First-principles data

ZrNiZnAl [P-3m1] | HSE12s+SOC | calculated E_gap: 0.00 eV
Cd4MgS4Te [Imm2] | HSE06 | calculated E_gap: 1.75 eV